Relaxed structures from a DFT study of pyridine adsorbed on hydroxylated α-Al2O3(0001), with 5.1 terminal OH and 5.1 bridging OH per nm²

They can include metastable forms and reference structures, such as a clean host or a free molecule. Learned potentials proposed many of the starting structures, and made any amorphous part.

A slab (Al56C5H33NO98), relaxed in r2SCAN+rVV10 with the first 56 atoms held:
193
Lattice="12.5758 0 0 -6.2879 10.891 0 0 0 33" pbc="T T F"
H 12.078 0.426 5.001
H 7.579 1.984 5.002
H 3.086 3.545 5.004
H -1.402 5.098 5.001
H 6.686 6.653 5.001
H 2.189 8.203 5
H -2.3 9.76 5
O 7.993 1.371 5.608
O 3.509 2.935 5.607
O -0.982 4.489 5.608
O 7.103 6.043 5.608
O 2.608 7.595 5.608
O -1.886 9.149 5.608
O 6.199 10.703 5.608
H 1.772 1.181 7.071
H 9.855 2.739 7.071
H 5.361 4.297 7.069
H 0.868 5.855 7.068
H -3.622 7.409 7.069
H 4.464 8.963 7.069
H -0.028 10.52 7.068
Al 7.934 1.521 7.303
Al 3.443 3.078 7.303
Al -1.048 4.633 7.303
Al 7.036 6.189 7.303
Al 2.545 7.744 7.303
Al -1.947 9.3 7.302
Al 6.138 10.855 7.303
O 1.209 1.086 7.858
O 9.293 2.642 7.858
O 4.803 4.198 7.859
O 0.311 5.755 7.858
O -4.18 7.31 7.858
O 3.904 8.866 7.857
O -0.588 10.422 7.856
O 10.981 0.625 8.012
O 3.784 1.529 8.037
O 6.489 2.181 8.012
O -0.707 3.085 8.038
O 1.997 3.737 8.011
O 7.378 4.64 8.038
O -2.493 5.293 8.012
O 2.887 6.196 8.038
O 5.591 6.848 8.012
O -1.605 7.752 8.038
O 1.1 8.405 8.012
O 6.479 9.307 8.038
O -3.392 9.96 8.012
O 1.988 10.864 8.038
Al 5.336 1.127 8.858
Al 0.845 2.683 8.858
Al 8.929 4.239 8.858
Al 4.438 5.795 8.858
Al -0.054 7.351 8.858
Al -4.545 8.906 8.858
Al 3.539 10.462 8.858
Al 2.732 0.522 9.201
Al 10.813 2.077 9.201
Al 6.327 3.631 9.207
Al 1.836 5.187 9.204
Al -2.659 6.743 9.2
Al 5.425 8.299 9.202
Al 0.936 9.859 9.203
O 4.304 0.082 10.095
O 6.748 0.55 10.132
O 9.605 0.959 10.139
O -0.187 1.635 10.095
O 2.257 2.105 10.131
O 5.116 2.521 10.142
O 7.894 3.192 10.101
O 10.337 3.663 10.119
O 0.627 4.078 10.137
O 3.409 4.745 10.108
O 5.844 5.216 10.131
O 8.707 5.633 10.138
O -1.084 6.304 10.097
O 1.358 6.772 10.131
O 4.218 7.187 10.141
O 6.996 7.858 10.099
O -3.136 8.328 10.122
O -0.274 8.743 10.14
O 2.505 9.414 10.101
O 4.947 9.882 10.129
O -4.768 10.3 10.137
Al 12.557 0.005 10.948
Al -0.918 4.669 10.945
Al 2.684 7.782 10.949
Al -1.816 9.344 10.943
Al 8.071 1.562 10.976
Al 3.586 3.113 10.965
Al 7.169 6.224 10.956
Al 5.413 1.04 11.463
Al 0.921 2.588 11.456
Al 8.984 4.145 11.461
Al 4.515 5.676 11.477
Al 0.014 7.256 11.458
Al -4.481 8.812 11.453
Al 3.598 10.373 11.46
O 8.362 0.082 12.295
O 11.218 0.487 12.289
O 1.087 0.957 12.317
O 3.872 1.63 12.28
O 6.717 2.037 12.308
O 9.184 2.502 12.278
O -0.616 3.187 12.258
O 2.241 3.602 12.289
O 7.448 4.754 12.277
O -2.256 5.158 12.28
O 0.189 5.628 12.32
O 2.971 6.295 12.286
O 5.818 6.715 12.299
O 8.265 7.191 12.31
O -1.524 7.846 12.277
O 1.336 8.271 12.293
O 3.776 8.742 12.323
O 6.557 9.411 12.275
O -3.158 9.82 12.274
O -0.709 10.291 12.314
O 4.704 4.063 12.367
Al 2.662 0.513 13.212
Al 10.734 2.076 13.184
Al 1.757 5.182 13.213
Al -2.746 6.738 13.212
Al 5.348 8.302 13.211
Al 0.863 9.873 13.214
Al 6.321 3.599 13.354
Al -0.847 4.578 13.54
Al 7.225 6.137 13.543
Al 2.729 7.697 13.543
Al -1.745 9.241 13.533
Al -6.235 10.807 13.547
Al 8.12 1.539 13.601
Al 3.66 3.02 13.558
O 6.992 0.412 14.436
O 9.69 1.073 14.397
O 2.487 1.973 14.403
O -1.99 3.509 14.366
O 0.701 4.178 14.382
O 8.773 5.747 14.358
O 1.586 6.642 14.415
O 4.278 7.312 14.396
O -2.893 8.199 14.406
O -0.199 8.848 14.385
O 5.19 9.755 14.414
O -4.69 10.399 14.386
O 5.163 2.616 14.467
O 7.766 3.085 14.506
O 6.08 5.118 14.47
O 6.862 7.743 14.533
O -2.134 10.842 14.484
O -0.311 1.506 14.553
O 3.263 4.62 14.559
O -1.224 6.153 14.576
O 2.375 9.288 14.567
Al 9.088 4.149 15.012
Al 5.519 1.038 15.107
Al 1.039 2.625 15.1
Al 4.601 5.755 15.094
Al 0.121 7.289 15.105
Al -4.348 8.845 15.099
Al 3.734 10.405 15.089
H 11.659 1.435 15.307
H 2.699 4.508 15.341
H -1.798 5.99 15.349
H 6.323 7.634 15.331
H 1.794 9.189 15.338
H -2.652 10.758 15.302
H 6.975 3.281 16.255
H 8.478 1.628 16.706
O 9.375 4.449 16.703
O 5.224 0.821 16.796
O 0.983 2.76 16.81
O 4.534 5.764 16.822
O 0.108 7.462 16.813
O -4.469 8.898 16.808
O 3.676 10.515 16.813
H 10.066 3.942 17.133
N 6.995 2.966 17.239
H -0.86 10.861 17.187
H 3.987 6.414 17.263
H -4.003 8.253 17.341
H 4.306 10.011 17.327
H 1.439 2.117 17.354
H 0.366 6.744 17.389
C 7.863 1.988 17.52
H 5.499 4.28 17.785
C 6.161 3.492 18.138
C 7.931 1.482 18.797
H 8.632 0.684 18.998
C 6.195 3.019 19.435
C 7.085 2.006 19.766
H 5.522 3.441 20.167
H 7.114 1.622 20.779
